First-principles data

formula, space group, case, theory, remark, ΔE_sub [eV]
Co3Cu2Al8, Cmmm, "Fe substitutional on Co (8-fold site), substitution level 1/6", PET-OMat-S (machine-learned potential), -, 0.74
MgAgBi, P4/nmm, "Se substitutional on Bi, substitution level 1/8", DFT (r2SCAN), -, -0.71
In2PAs, Cm, "Se substitutional on P (site 1 of 4), substitution level 1/8", DFT (r2SCAN), -, 0.19
Zr4BN2, Cmcm, "F substitutional on N, substitution level 1/12", optB88-vdW, doubtful: it includes the strain energy of another functional's geometry, 0.18
Hf5Ge3, P6_3/mcm, "vanadium substitutional on Ge, substitution level 1/12", DFT-PBEsol, doubtful, 2.68
CsRbCd2Sb2, P-3m1, "Sn substitutional on Sb, substitution level 1/8", DFT (r2SCAN), -, 1.26
Cu3PSe4, I-42m, "Sb substituting for P, 1 in 5", hybrid DFT (HSE06), doubtful: it includes the strain energy of another functional's geometry, -0.02
Pt4In, C2/c, "Cd substitutional on In, substitution level 1/6", r2SCAN+SOC, doubtful: it includes the strain energy of another functional's geometry, 0.63
Ca2LaNbO6, Pc, "Cl substitutional on O (site 6 of 6), substitution level 1/24", r2SCAN+rVV10, -, 3.28
Hf5Si3, P6_3/mcm, "In substitutional on Hf (15-fold site), substitution level 1/20", hybrid DFT (HSE06), -, 2.25
Ni5Cu3In4, P3m1, "Pd substitutional on Cu (next to 5 In and 9 Ni), substitution level 1/9", GAM, doubtful: it includes the strain energy of another functional's geometry, -0.63
Y6CuSe3S2, C2/m, "P substituting for S, 1 in 8", hybrid DFT (HSE06), doubtful: it includes the strain energy of another functional's geometry, 0.64